Calculated properties

Experimentally, O2Zr (phase not stated) has a band gap of 5.8 eV (gate oxide). Calculations on polar orthorhombic O<sub>2</sub>Zr with HSE06@PBE yield a calculated band gap of 5.89 eV.

With DFT-r2SCAN, we obtain for ordered CoGa<sub>0.5</sub>Al<sub>0.5</sub> (space group P4/mmm) (+2% uniaxial deformation along [110]) a density of states within about 0.2 eV of the Fermi level of 0.472 states/eV per atom and a mean Fermi velocity of 2.413 10⁵ m/s.

With DFT-PBE, we obtain for CSi9 (space group R3m) a density of 2.381 g/cm³, a mean distance to the nearest neighbour of 2.227 Å, a lattice constant a of 3.730 Å, a lattice constant c of 45.99 Å and a mean distance from the C site to its 4 nearest neighbours of 2.148 Å.

Calculations on ordered Ge<sub>0.75</sub>Si<sub>0.25</sub>O<sub>2</sub> (space group C2) (+0.8% (010) biaxial strain) with DFT-PBE yield a hole mass (harmonic mean over directions) of 2.983 m_e, an energy relative to the unstrained cell of 0.098 meV/atom and a mean in-plane stress, positive in tension of 0.371 GPa.

With DFT-PBEsol, we obtain for Pb2CoZnS4 (space group P4/mmm) a density of 5.759 g/cm³, a mean distance to the nearest neighbour of 2.362 Å, a lattice constant a of 4.420 Å, a lattice constant c of 9.841 Å and a mean distance from the S site to its first shell of neighbours of 2.183 Å.

With DFT-PBEsol, we obtain for Hf<sub>2</sub>S<sub>7</sub>SeSn<sub>2</sub> (space group P1) (+1% (001) biaxial strain) a volume of 20.4 Å³/atom.

Calculations on MgTiO3 (space group P4mm) (at 10 GPa) with PBE+U yield a mean electron effective mass of 0.46 m_e.

Calculations on CoInNi (space group P3m1) (+3% (0001) biaxial strain) with DFT-PBE yield a density of states within about 0.2 eV of the Fermi level of 1.042 states/eV per atom, a spin polarisation near the Fermi level of -50.12 % and a largest spin moment on one atom of 1.110 μB.

Calculations on CoFe<sub>2</sub>Ni<sub>4</sub>Pd (space group Pmmm) with EAM (force field) yield a volume of 11.7 Å³/atom.

Calculations on InSn (space group Pm-3m) with PW91 yield a volume of 27.8 Å³/atom.

With rVV10, we obtain for Al<sub>4</sub>S<sub>2</sub>SeTe (space group P3m1) (P = 1.5 GPa) (remark: doubtful) a mean electron effective mass of 0.59 m_e.

Calculations on Cs<sub>2</sub>I<sub>3</sub>Rb (space group I4/mmm) with SevenNet-l3i5 (machine-learned potential) (remark: without LO-TO splitting) yield a highest zone-center phonon frequency of 61 cm-1.

With DFT-PBE, we obtain for Co<sub>2</sub>Fe<sub>3</sub>MnNi<sub>2</sub> (space group Fmmm) (+2% (001) biaxial strain) (remark: doubtful) a net magnetic moment of 2.06 μB/atom.

With DFT-PBE, we obtain for CrGaLa (space group P2<sub>1</sub>/c) a formation energy of -0.06 eV/atom.

With PBE+D3(BJ), we obtain for Hf<sub>2</sub>I<sub>3</sub>P<sub>3</sub> (space group Pm) (ε<sub>biax</sub> = +1.6% in the (001) plane, all other strains zero) a mean distance to the nearest neighbour of 2.628 Å, a shortest distance from Hf to its first shell of neighbours of 2.519 Å and a longest distance from Hf to its first shell of neighbours of 2.572 Å.

With SevenNet-l3i5 (machine-learned potential), we obtain for Mn<sub>4</sub>O<sub>8</sub>Sr (space group R-3m) a volume of 14.5 Å³/atom.

With DFT-PBE, we obtain for CoGe<sub>2</sub>Pd (space group P2<sub>1</sub>) (keeping the RuPdGe<sub>2</sub> lattice) a calculated band gap of 0.00 eV.

With MACE-MPA-0 (machine-learned potential), we obtain for NiSi<sub>4</sub>Ta<sub>3</sub> (space group Pm) a shear modulus (Hill average) of 63.41 GPa and a Young's modulus (Hill average) of 172.1 GPa.

With AM05, we obtain for HfSi (space group Cmmm) (keeping the TiSi lattice) a mean Fermi velocity of 6.953 10⁵ m/s.

With DFT-PBE, we obtain for VNb2TaO8 (space group P2/m) (-1.5% biaxial strain in the (100) plane, other dimensions held) (remark: doubtful) a density of states within about 0.4 eV of the Fermi level of 0.446 states/eV per atom, a largest spin moment on one atom of 1.466 μB, an energy relative to the unstrained cell of 7.580 meV/atom and a mean in-plane stress, positive in tension of -6.557 GPa.

Calculations on Cu<sub>3</sub>MgO<sub>4</sub> (space group Amm2) with DFT-r2SCAN yield a density of states within about 0.2 eV of the Fermi level of 0.607 states/eV per atom, a spin polarisation near the Fermi level of -72.73 % and a largest spin moment on one atom of 0.610 μB.

Calculations on LaPd<sub>5</sub> (space group P6/mmm) (+1.5% (0001) biaxial strain) with DFT-PBE (remark: doubtful) yield an energy relative to the unstrained cell of 5.304 meV/atom.

With DFT-r2SCAN, we obtain for ordered In<sub>0.8</sub>Al<sub>0.2</sub>N (space group R3m) a volume of 14.6 Å³/atom.

With DFT-PBE, we obtain for LuAg2GaO4 (space group C2/m) a mean electron effective mass of 0.33 m_e.